Q: What does DFT (PBEsol) give for the (11-20) surface of Sc4Au3In (space group R-3m) (4.8 Å film)?
A: The E_surf is 1.21 J m⁻².